Computed values

According to rev-vdW-DF2, cubic TaTi(110) surface [Pm-3m] (11.6 Å slab) has a WF of 4.77 eV.
According to LDA, MnP-type NiGe(010) surface (5.2 Å slab) has a WF of 4.48 eV.
According to GGA-PBE, hexagonal AlB2(11-20) surface [P6/mmm] (10.5 Å slab) has a WF of 4.72 eV.
According to LDA, orthorhombic Hf2ZrC3(001) surface [Immm] (19.5 Å slab) has a WF of 3.88 eV.
According to GGA-PBEsol, a (111) slab of Pt3Zn (thickness ~9 Å, Al replacing the outermost Zn atoms) has a WF of 5.26 eV.
According to GGA-PBEsol, B2 W0.5Mo0.5(110) surface (4.4 Å slab) has a WF of 4.60 eV.
At the GGA-PBE level, orthorhombic NbW3C4(100) surface [Imm2] (7.4 Å slab) shows a WF of 4.41 eV.
At the GGA-PBE level, the (001) surface of Sn4Ge3 [C2/m] (12.3 Å film) shows a WF of 4.16 eV.